| formula | system | functional | remark | result |
|---|---|---|---|---|
| the aqueous cleavage of the Si-O bond of SiF3-OAl(OH)2(H2O) (a cluster model of a silicate of Al) by HF2⁻ | 3 further explicit waters, etchant at 1 mol/L, a second alternative to the lowest path found, associative path | r2SCAN-D4/SMD//B3LYP-D4 | this method missed its lab check; the metal has fewer neighbors than in many solids, so may react far more easily than its film; the metal may hold too few waters; forms with a further bridge, which can be much lower, were left out | Gibbs free energy of activation ΔG‡ at 25 °C for the greatest climb from the reactants or any previously reached minimum 51.0 kJ/mol |
| NH3-assisted hydrolysis of the Si–H bond of the silicon cluster model Si(SiH3)(OH)2-H in aqueous solution | explicit solvation by 3 further H2O, 1 mol dm⁻³ etchant, by an associative mechanism | DLPNO-CCSD(T)/CBS//B3LYP-D4 plus ωB97M-V/SMD solvation | this method missed its lab check | Gibbs free energy of activation ΔG‡ at 25 °C for the greatest climb from the reactants or any previously reached minimum 81.4 kJ/mol; log10 of the Eyring rate constant per bond (s⁻¹) at 25 °C and 1 M etchant -1.5 |
| hydrolysis of the Ge–Si bond in the SiGe cluster model GeH2(SiH3)-SiH3 by H2O in aqueous solution | etchant at 1 mol/L, no additional explicit waters, direct adduct-free path | ωB97M-V/SMD//B3LYP-D4 | this method missed its lab check; ωB97M-V's barriers for Ge and SiGe are far above those from measured etch rates | Gibbs free energy of activation ΔG‡ at 25 °C for the greatest climb from the reactants or any previously reached minimum 214.6 kJ/mol; log10 of the Eyring rate constant per bond (s⁻¹) in pure water at 25 °C -24.8 |
| Si(OSiH3)(SiH3)2-H + ClO⁻ reaction in water oxidizing the Si-H bond (cluster model of silicon's native oxide) | 3 additional explicit water molecules, 1 M etchant, stepwise oxidation | ωB97M-V/SMD//B3LYP-D4 | this method missed its lab check; only the oxidant's O transfer was searched, and its Cl transfer may be much faster | Gibbs free energy of activation ΔG‡ at 25 °C for the greatest climb from the reactants or any previously reached minimum 65.0 kJ/mol; log10 of the Eyring rate constant per bond (s⁻¹) at 25 °C and 1 M etchant 1.4; log10 of the dilute-limit bimolecular TST rate constant per bond in M⁻¹ s⁻¹ at 25 °C 1.4 |
| HF/HCl-induced Si–N scission in Si(CH3)(NH2)2-NHSiH3 (a cluster mimicking SiCN) in aqueous medium | reactants plus 3 explicit H2O, preformed etchant complex conc. 1 M, associative mechanism, alt. to lowest path found | r2SCAN-D4/SMD//B3LYP-D4 | this method missed its lab check; ωB97M-V's Si-N barriers are far below those from measured etch rates | Gibbs free energy of activation ΔG‡ at 25 °C for the greatest climb from the reactants or any previously reached minimum 43.0 kJ/mol |
| H3O⁺-assisted In–As bond oxidation by H2O2 in aqueous solution for the In(OH)2(H2O)-AsH2 cluster model of InAs | stepwise oxidation, alternative to the lowest path found, 3 added explicit waters, 1 M preassembled etchant | ωB97M-V/SMD//B3LYP-D4 | this method missed its lab check; the vibrations don't confirm a saddle; probably too high, as this functional overestimates saddles with a long O-O bond; the metal has fewer neighbors than in many solids, so may react far more easily than its film; the metal may hold too few waters; ωB97M-V's barriers on metals are below measured ones | Gibbs free energy of activation ΔG‡ at 25 °C for the greatest climb from the reactants or any previously reached minimum 110.9 kJ/mol |
| reaction in which water, assisted by HF, cleaves the B–F bond of [BF3-F]⁻ in aqueous solution | dissociative alternative pathway (not the lowest found), 3 added explicit waters, etchant concentration 1 M | LC-ωPBE-D3(BJ)/SMD//B3LYP-D4 | this method missed its lab check; rough, as a constrained structure stands in for a saddle | Gibbs free energy of activation ΔG‡ at 25 °C for the greatest climb from the reactants or any previously reached minimum 156.7 kJ/mol |
| aqueous oxidation of the Si-B bond of SiF3-BH3⁻ (a cluster model of boron-doped silicon) by peracetic acid | microsolvated by 3 additional waters, etchant at 1 mol L⁻¹, alternative to the lowest-energy path found, oxidation in a single step | ωB97M-V/C-PCM//B3LYP-D4 | this method missed its lab check | Gibbs free energy of activation ΔG‡ at 25 °C for the greatest climb from the reactants or any previously reached minimum 129.8 kJ/mol |
| F⁻-induced Ge-Si bond rupture with NH4⁺ present in the GeH(SiH3)(OH)-SiH3 cluster model of SiGe in aqueous media | extra explicit H2O: 3, etchant: 1 M and preassociated, path: direct, adduct-free, not the lowest found | PBE0-D3(BJ)/SMD//B3LYP-D4 | this method missed its lab check; ωB97M-V's barriers for Ge and SiGe are far above those from measured etch rates | Gibbs free energy of activation ΔG‡ at 25 °C for the greatest climb from the reactants or any previously reached minimum 142.4 kJ/mol |
| cleavage of the Zr–O bond by aqueous HF2⁻ in the Zr(OH)F2-OZr(OH)3 cluster model of ZrO2 | explicit solvation by 3 extra H2O, etchant conc. 1 M, alternate mechanism to the lowest found, via initial addition of the new ligand to the metal | r2SCAN-D4/SMD//B3LYP-D4 | this method missed its lab check; the metal has fewer neighbors than in many solids, so may react far more easily than its film; the metal may hold too few waters; ωB97M-V's barriers on metals are below measured ones; forms with a further bridge, which can be much lower, were left out | Gibbs free energy of activation ΔG‡ at 25 °C for the greatest climb from the reactants or any previously reached minimum 42.3 kJ/mol |
| H3O⁺-assisted hydrolysis of Si(OH)2F–OSi(OH)3 (a cluster mimicking SiO2) at the Si–O bond in water | explicit solvation by 2 further H2O, 1 mol dm⁻³ etchant, by an associative mechanism | LC-ωPBE-D3(BJ)/SMD//B3LYP-D4 | this method missed its lab check; probably too high, as the hydronium must stay beside the bond | Gibbs free energy of activation ΔG‡ at 25 °C for the greatest climb from the reactants or any previously reached minimum 83.1 kJ/mol; log10 of the Eyring rate constant per bond (s⁻¹) at 25 °C and 1 M etchant -1.8 |
| HF-aided aqueous reaction of water with the SiO2 model cluster Si(OH)2F-OSi(OH)3 that breaks the Si–O bond | explicit solvation by 3 further H2O, 1 mol dm⁻³ etchant, by an associative mechanism | ωB97M-V/SMD//B3LYP-D4 | this method missed its lab check | Gibbs free energy of activation ΔG‡ at 25 °C for the greatest climb from the reactants or any previously reached minimum 60.1 kJ/mol; log10 of the Eyring rate constant per bond (s⁻¹) at 25 °C and 1 M etchant 2.3; log10 of the dilute-limit bimolecular TST rate constant per bond in M⁻¹ s⁻¹ at 25 °C 2.3 |
| aqueous cleavage of the Si-O bond of Si(C6H5)(OH)2-OSiH3 (a cluster model of a low-k film or a silane's monolayer) by water | in neat water with 3 additional explicit waters, associative route | ωB97M-V/SMD//B3LYP-D4 | this method missed its lab check | Gibbs free energy of activation ΔG‡ at 25 °C for the greatest climb from the reactants or any previously reached minimum 87.4 kJ/mol; log10 of the Eyring rate constant per bond (s⁻¹) in pure water at 25 °C -2.5 |
| aqueous Si(OH)2F-OSi(OH)3 + H3PO4 reaction (Si–O cleavage, SiO2 cluster model) | no additional explicit H2O molecules, 1 mol/L etchant, associative route | PBE0-D3(BJ)/SMD//B3LYP-D4 | this method missed its lab check | Gibbs free energy of activation ΔG‡ at 25 °C for the greatest climb from the reactants or any previously reached minimum 61.8 kJ/mol; log10 of the Eyring rate constant per bond (s⁻¹) at 25 °C and 1 M etchant 2.0 |
| aqueous-phase attack of the H2PO4⁻ ion that cleaves the Si–N bond of Si(NH2)(OH)2-NHSiH3 (a cluster representing silicon nitride) | 3 extra explicit H2O, [etchant] = 1 M, associative alternative to the lowest pathway found | ωB97M-V/C-PCM//B3LYP-D4 | this method missed its lab check; ωB97M-V's Si-N barriers are far below those from measured etch rates | Gibbs free energy of activation ΔG‡ at 25 °C for the greatest climb from the reactants or any previously reached minimum 46.2 kJ/mol |
| Si-H bond oxidation by H2O2 with HF in aqueous solution, SiH2(GeH3)-H cluster model of SiGe | nonconcerted oxidation, 3 additional explicit H₂O, 1 M preformed etchant complex | r2SCAN-D4/SMD//B3LYP-D4 | this method missed its lab check | Gibbs free energy of activation ΔG‡ at 25 °C for the greatest climb from the reactants or any previously reached minimum 100.1 kJ/mol; log10 of the Eyring rate constant per bond (s⁻¹) at 25 °C and 1 M preassociated etchant -4.7 |
| cleavage of the Zr–O bond by aqueous F⁻ in the Zr(OH)3-OZr(OH)3 cluster model of ZrO2 | extra explicit waters: 4, etchant: 1 M, path: new group binds to the metal first | PBE0-D3(BJ)/SMD//B3LYP-D4 | this method missed its lab check; the metal has fewer neighbors than in many solids, so may react far more easily than its film; the metal may hold too few waters; ωB97M-V's barriers on metals are below measured ones; forms with a further bridge, which can be much lower, were left out | Gibbs free energy of activation ΔG‡ at 25 °C for the greatest climb from the reactants or any previously reached minimum 51.1 kJ/mol; log10 of the Eyring rate constant per bond (s⁻¹) at 25 °C and 1 M etchant 3.8 |
| the aqueous oxidation of the Si-Si bond of SiH3-SiH3 (a cluster model of silicon) by HO2⁻ | 4 further explicit waters, etchant at 1 mol/L, multistep oxidation | r2SCAN-D4/SMD//B3LYP-D4 | this method missed its lab check | Gibbs free energy of activation ΔG‡ at 25 °C for the greatest climb from the reactants or any previously reached minimum 32.3 kJ/mol; log10 of the Eyring rate constant per bond (s⁻¹) at 25 °C and 1 M etchant 7.1 |
| the aqueous cleavage of the Si-N bond of Si(NHSiH3)2(NH2)-NHSiH3 (a cluster model of silicon nitride) by H2F3⁻ | 3 further explicit waters, etchant at 1 mol/L, associative path | r2SCAN-D4/SMD//B3LYP-D4 | this method missed its lab check; probably overstates the barrier, as another protonated group would leave first; ωB97M-V's Si-N barriers are far below those from measured etch rates | Gibbs free energy of activation ΔG‡ at 25 °C for the greatest climb from the reactants or any previously reached minimum 38.4 kJ/mol; log10 of the Eyring rate constant per bond (s⁻¹) at 25 °C and 1 M etchant 6.1 |
| aqueous oxidation of the Si-H bond of Si-H on the dimer of a nine-atom cage cut from Si(100) and capped with H (a cluster model of silicon) by H2O2 with HCl | 3 extra explicit H2O, preassociated etchant at 1 mol/L, concerted oxidation | LC-ωPBE-D3(BJ)/SMD//B3LYP-D4 | this method missed its lab check | Gibbs free energy of activation ΔG‡ at 25 °C for the greatest climb from the reactants or any previously reached minimum 154.8 kJ/mol; log10 of the Eyring rate constant per bond (s⁻¹) at 25 °C and 1 M preassociated etchant -14.3 |
| the aqueous cleavage of the Si-C bond of SiF3-CH2OH (a cluster model of a low-k film, as made or after a plasma) by OH⁻ | 3 further explicit waters, etchant at 1 mol/L, an alternative to the lowest path found, associative path | r2SCAN-D4/SMD//B3LYP-D4 | this method missed its lab check | Gibbs free energy of activation ΔG‡ at 25 °C for the greatest climb from the reactants or any previously reached minimum 127.4 kJ/mol |
| the aqueous oxidation of the Si-Si bond of SiH(OH)-Si on an edge of a ten-atom cage cut from silicon and capped with H, as on a (100) face (a cluster model of silicon) by H2O2 with F⁻ | 3 further explicit waters, etchant at 1 mol/L, its parts already together, multistep oxidation | r2SCAN-D4/SMD//B3LYP-D4 | this method missed its lab check | Gibbs free energy of activation ΔG‡ at 25 °C for the greatest climb from the reactants or any previously reached minimum 50.2 kJ/mol; log10 of the Eyring rate constant per bond (s⁻¹) at 25 °C and 1 M preassociated etchant 4.0 |
| reaction in which H2O2 in water oxidizes the indium–phosphorus bond of the InP model cluster In(OH)2(H2O)-PH2 | 2 additional explicit water molecules, 1 M etchant, stepwise oxidation | ωB97M-V/C-PCM//B3LYP-D4 | this method missed its lab check; B3LYP-D4 and ωB97M-V disagree, so the saddle may be misplaced; probably too high, as this functional overestimates saddles with a long O-O bond; the metal has fewer neighbors than in many solids, so may react far more easily than its film; the metal may hold too few waters; ωB97M-V's barriers on metals are below measured ones | Gibbs free energy of activation ΔG‡ at 25 °C for the greatest climb from the reactants or any previously reached minimum 128.7 kJ/mol; log10 of the Eyring rate constant per bond (s⁻¹) at 25 °C and 1 M etchant -9.7 |
| the aqueous cleavage of the Si-O bond of SiF3-OAl(OH)3⁻ (a cluster model of a silicate of Al) by HF2⁻ | 3 further explicit waters, etchant at 1 mol/L, associative path | r2SCAN-D4/SMD//B3LYP-D4 | this method missed its lab check; continuum solvation is poor at so high a charge; another path, with a much lower barrier, may be taken instead; the metal has fewer neighbors than in many solids, so may react far more easily than its film; the metal may hold too few waters; forms with a further bridge, which can be much lower, were left out | Gibbs free energy of activation ΔG‡ at 25 °C for the greatest climb from the reactants or any previously reached minimum 30.5 kJ/mol; log10 of the Eyring rate constant per bond (s⁻¹) at 25 °C and 1 M etchant 7.4 |